InTe-II
functional: r2SCAN + Boltzmann transport with electron-phonon scattering
remark: this method missed its lab check on Hall coefficients for a constant mean free path; without dispersion, so weakly bound layers or chains may lie too far apart; the phonons aren't converged
ordinary weak-field Hall coefficient at 295 K (negative if electron-like): -4.03 ×10⁻¹⁰ m³/C
phonon-limited Hall mobility at 295 K: 16 cm²/(V s)

LuAlSi (Cmcm), r2SCAN structure, axes a < c < b
functional: r2SCAN with spin–orbit coupling + Boltzmann transport with a constant relaxation time
remark: the same calculation in r2SCAN missed its lab check on Hall coefficients for a constant mean free path; the mean Hall coefficient's sign depends on the scattering that is assumed; so anisotropic that a polycrystal's value can lie far from the mean
ordinary weak-field Hall coefficient at 295 K (negative if electron-like) (field along a): -2.53 ×10⁻¹⁰ m³/C
ordinary weak-field Hall coefficient at 295 K (negative if electron-like) (field along b): -3.30 ×10⁻¹⁰ m³/C
ordinary weak-field Hall coefficient at 295 K (negative if electron-like) (field along c): 3.25 ×10⁻¹⁰ m³/C
ordinary weak-field Hall coefficient at 295 K (negative if electron-like) (averaged over directions): -0.862 ×10⁻¹⁰ m³/C

BaPd2P4 (I4/mmm), r2SCAN structure
functional: LAK + Boltzmann transport with a constant mean free path
remark: the same calculation in r2SCAN missed its lab check
ordinary weak-field Hall coefficient at 295 K (negative if electron-like) (field along a): 14.2 ×10⁻¹⁰ m³/C
ordinary weak-field Hall coefficient at 295 K (negative if electron-like) (field along c): 24.7 ×10⁻¹⁰ m³/C
ordinary weak-field Hall coefficient at 295 K (negative if electron-like) (averaged over directions): 17.7 ×10⁻¹⁰ m³/C

YRhGa intermetallic (Pnma, orthorhombic), r2SCAN-relaxed structure, b < a < c
functional: r2SCAN with spin–orbit coupling + Boltzmann transport with a constant mean free path
remark: the same calculation in r2SCAN missed its lab check; so anisotropic that a polycrystal's value can lie far from the mean
ordinary weak-field Hall coefficient at 295 K (negative if electron-like) (field along a): 5.10 ×10⁻¹⁰ m³/C
ordinary weak-field Hall coefficient at 295 K (negative if electron-like) (field along b): -9.75 ×10⁻¹⁰ m³/C
ordinary weak-field Hall coefficient at 295 K (negative if electron-like) (field along c): 3.23 ×10⁻¹⁰ m³/C
ordinary weak-field Hall coefficient at 295 K (negative if electron-like) (averaged over directions): -0.475 ×10⁻¹⁰ m³/C